Calculated properties

At the r²SCAN level, Ru7ScZr [Cm] shows an average first-shell bond length around the Ru site of 2.772 Å.
At the PET-OMAD-S+D3(BJ) (machine-learned potential) level, C22F14 [C2/m] (at 8 GPa) (remark: without LO-TO splitting) shows a top zone-centre optical mode of 2293 1/cm.